DFT results

[BEEF-vdW] TaGeTe4, sheet: average DOS within approximately ±0.4 eV of the Fermi level = 0.396 states/eV per atom
[DFT-r2SCAN] ScTaRuFe intermetallic (F-43m, no. 216), substitutional Hf on the Ta site, substituted fraction x = 1/8 (remark: doubtful): average DOS within approximately ±0.4 eV of the Fermi level = 0.203 states/eV per atom
[DFT-HSE06] Ir8Ni intermetallic (Immm, no. 71): average DOS within approximately ±0.4 eV of the Fermi level = 0.811 states/eV per atom
[DFT-r2SCAN] Ni4Cu3 intermetallic (I4/mmm, no. 139), neutral Ni vacancy (site 2 of 2), 35-atom supercell: average DOS within approximately ±0.4 eV of the Fermi level = 0.858 states/eV per atom, spin polarisation in the vicinity of the Fermi level = -61.17 %, total spin moment m_s of the cell = 11.65 Bohr magnetons, highest spin magnetic moment among all atomic sites = 0.696 Bohr magnetons
[HSE12s] Sc2Zn2Sn (P4/mbm), neutral Sc vacancy, 30-atom cell: average DOS within approximately ±0.4 eV of the Fermi level = 0.432 states/eV per atom
[DFT-r2SCAN] scandium telluride Sc3Te4 (Cmmm, no. 65), substitutional Zr on the Sc site (site 1 of 2), substituted fraction x = 1/12: average DOS within approximately ±0.4 eV of the Fermi level = 0.417 states/eV per atom
[r2SCAN+D4] Ba4SrGaAl5 (P-6m2), neutral Al vacancy (6-fold site), 33-atom cell: average DOS within approximately ±0.4 eV of the Fermi level = 0.643 states/eV per atom
[DFT (LDA)] Sc5GeTe5 (C2/m, no. 12): average DOS within approximately ±0.4 eV of the Fermi level = 0.332 states/eV per atom
[DFT-HSE06] lanthanum palladium copper arsenide La2PdCu3As4 (P-4m2, no. 115), neutral interstitial O atom, 30-atom supercell: average DOS within approximately ±0.4 eV of the Fermi level = 0.226 states/eV per atom
[DFT-r2SCAN] Sr3PtGa3Ge2 (P31m): average DOS within approximately ±0.4 eV of the Fermi level = 0.384 states/eV per atom
[DFT-r2SCAN] rock-salt gallium telluride (Fm-3m, no. 225), substitutional Co on the Ga site, substituted fraction x = 1/16: average DOS within approximately ±0.4 eV of the Fermi level = 0.382 states/eV per atom
[DFT-PBEsol] manganese nickel silicide Mn2Ni3Si (P63/mmc, no. 194), substitutional In on the Si site, substituted fraction x = 1/6: average DOS within approximately ±0.4 eV of the Fermi level = 0.702 states/eV per atom, spin polarisation in the vicinity of the Fermi level = -23.30 %, total spin moment m_s of the cell = 47.84 Bohr magnetons, highest spin magnetic moment among all atomic sites = 3.513 Bohr magnetons
[DFT-PBEsol] silver radium rhenium sulfide AgRa2ReS6 (Fm-3m, no. 225): average DOS within approximately ±0.4 eV of the Fermi level = 0.745 states/eV per atom
[DFT-r2SCAN] calcium indium tin telluride CaIn2SnTe4 (P2/m, no. 10), substitutional Mg on the In site (site 2 of 2), substituted fraction x = 1/8: average DOS within approximately ±0.4 eV of the Fermi level = 0.370 states/eV per atom
[r2SCAN+SOC] Cu3Au-type PdCu3, substitutional Nb on the Pd site, substituted fraction x = 1/8: average DOS within approximately ±0.4 eV of the Fermi level = 0.418 states/eV per atom
[HISS] hafnium disilicide (C2/c, no. 15), substitutional Ni on the Hf site, substituted fraction x = 1/10: average DOS within approximately ±0.4 eV of the Fermi level = 0.180 states/eV per atom
[DFT-PBEsol] TiSi2 (P3212), Bi substituting for Ti, 1 in 9: average DOS within approximately ±0.4 eV of the Fermi level = 0.416 states/eV per atom
[vdW-DF2] GeSb3Se6 (P1), In substituting for Sb (site 2 of 3), 1 in 9 (remark: doubtful: the cells may differ in a second way, such as a distortion that only some of them made, so their differences needn't come from the stated change): average DOS within approximately ±0.4 eV of the Fermi level = 0.332 states/eV per atom
[BLYP] Pt7Sb (Fm-3m), In substituting for Sb, 25% In: average DOS within approximately ±0.4 eV of the Fermi level = 0.992 states/eV per atom
[r2SCAN+SOC] strontium indium oxide Sr7In3O2 (P2/m, no. 10), substitutional Bi on the In site (next to 2 In and 10 Sr), substituted fraction x = 1/6: average DOS within approximately ±0.4 eV of the Fermi level = 0.385 states/eV per atom
[r2SCAN+SOC] HfNi4Al3 intermetallic (P4/mmm, no. 123): average DOS within approximately ±0.4 eV of the Fermi level = 0.501 states/eV per atom
[DFT-r2SCAN] Sr3In8Sn3 intermetallic (C2/m, no. 12), neutral In vacancy (5-fold site), 28-atom supercell: average DOS within approximately ±0.4 eV of the Fermi level = 0.394 states/eV per atom
[LAK] Hf2Nb2CN2 (Imm2), Ta substituting for Nb (5-fold site), 25% Ta: average DOS within approximately ±0.4 eV of the Fermi level = 0.368 states/eV per atom
[r2SCAN+SOC] PdCuAl2 intermetallic (P4/mmm, no. 123), neutral Cu antisite on the Pd site, 32-atom supercell: average DOS within approximately ±0.4 eV of the Fermi level = 0.198 states/eV per atom